Computed values

According to TM, YGe(100) (#62) (3.9-Å-thick slab) (remark: doubtful: it includes the strain energy of another functional's geometry) has a surface energy of 1.8 J/m². At the r²SCAN level, Sc2BiSbO8(100) (#65) (10.0-Å-thick slab) shows a surface energy of 1.8 J/m². At the PBEsol level, Na5InO4(010) (#59) (11.4-Å-thick slab) shows a surface energy of 0.7 J/m². According to r²SCAN, SrCaAu2Sn2(11-20) (#164) (9.6-Å-thick slab) (remark: doubtful: it includes the strain energy of another functional's geometry) has a surface energy of 0.9 J/m². According to SevenNet-0 (machine-learned potential), the (101) surface of MgPt5Zn4 (P4/mmm) (8.5 Å film) has a surface energy of 1.5 J/m². At the PBEsol level, Hf2RuAl3(10-10) (#194) (13.6-Å-thick slab) shows a surface energy of 1.9 J/m². According to LDA, Mg3YZn3(0001) (#176) (11.4-Å-thick slab) (remark: doubtful: it includes the strain energy of another functional's geometry) has a surface energy of 1.1 J/m². According to PBEsol, BaFeN3(010) (#12) (6.6-Å-thick slab) has a surface energy of 0.5 J/m². According to PBEsol, CsCdTlCl6(11-20) (#149) (10.2-Å-thick slab) has a surface energy of 0.1 J/m². According to BEEF-vdW, the (110) surface of ScTiNi2 (P4/mmm) (8.5 Å film) (remark: doubtful: it includes the strain energy of another functional's geometry) has a surface energy of 1.4 J/m². According to PET-OMat-S (machine-learned potential), LuMn2Ge2(100) (#139) (7.7-Å-thick slab) has a surface energy of 1.6 J/m². At the PBEsol level, Y2Sc2CSn2(001) (#139) (15.5-Å-thick slab) shows a surface energy of 0.7 J/m². According to PBEsol, Cd5Se4Te(100) (#82) (4.9-Å-thick slab) has a surface energy of 0.5 J/m². At the PBEsol level, MgCd3S2Se2(11-20) (#160) (4.2-Å-thick slab) shows a surface energy of 0.3 J/m². At the r²SCAN level, the (100) surface of B2NP (Pmn21) (10.0 Å film) shows a surface energy of 0.0 J/m². At the r²SCAN level, the (100) surface of LuCuAs2 (P4/nmm) (9.5 Å film) shows a surface energy of 1.2 J/m². At the PET-OMat-S (machine-learned potential) level, CoPt4Ni(101) (#123) (10.5-Å-thick slab) shows a surface energy of 2.4 J/m². According to LDA, MoCoNi2Si5(010) (#44) (5.7-Å-thick slab) (remark: doubtful: it includes the strain energy of another functional's geometry) has a surface energy of 2.1 J/m². At the OFR2 level, Pt(110) (#139) (16.6-Å-thick slab) (remark: doubtful: it includes the strain energy of another functional's geometry) shows a surface energy of 1.7 J/m². In experiments on Pt (Fm-3m), the mean surface energy is 2.28 J/m² (at the melting point). According to LDA, Ti5InBi2(100) (#140) (10.6-Å-thick slab) (remark: doubtful: it includes the strain energy of another functional's geometry) has a surface energy of 1.6 J/m². According to HISS, orthorhombic Cd2SnO4(010) (9.9-Å-thick slab) (remark: doubtful: it includes the strain energy of another functional's geometry) has a surface energy of 0.9 J/m². At the HSE06 level, the (100) surface of TaRh2Al (I4/mmm) (4.0 Å film) (remark: doubtful: it includes the strain energy of another functional's geometry) shows a surface energy of 2.5 J/m². At the PET-OMAD-S (machine-learned potential) level, Ge5Si3C2(010) (#44) (3.6-Å-thick slab) shows a surface energy of 0.8 J/m². According to PET-OMat-S (machine-learned potential), CeNi2P2(100) (#139) (3.9-Å-thick slab) has a surface energy of 1.3 J/m². At the HSE06 level, Hf2VN3(10-10) (#164) (8.1-Å-thick slab) (remark: doubtful: it includes the strain energy of another functional's geometry) shows a surface energy of 2.4 J/m². According to MACE-MPA-0 (machine-learned potential), NiAuAgIn2(11-20) (#156) (8.8-Å-thick slab) has a surface energy of 0.7 J/m². At the AM05 level, FeBi2HfO6(010) (#14) (6.0-Å-thick slab) (remark: doubtful: it includes the strain energy of another functional's geometry) shows a surface energy of 0.7 J/m². At the r²SCAN level, FeCo7(11-20) (#187) (3.7-Å-thick slab) (remark: doubtful: the cells may differ in a second way, such as a distortion that only some of them made, so their differences needn't come from the stated change) shows a surface energy of 2.5 J/m². At the r²SCAN level, the (100) surface of Zr6B2CS3 (C2/m) (22.5 Å film) shows a surface energy of 1.3 J/m². At the PBEsol level, Ru2Ir3Co2(100) (#12) (8.7-Å-thick slab) shows a surface energy of 2.9 J/m². According to EAM (force field), AgAl8(110) (#139) (12.1-Å-thick slab) has a surface energy of 1.0 J/m². At the PBEsol level, the (100) surface of CrRu2 (Pnma) (10.3 Å film) shows a surface energy of 3.3 J/m².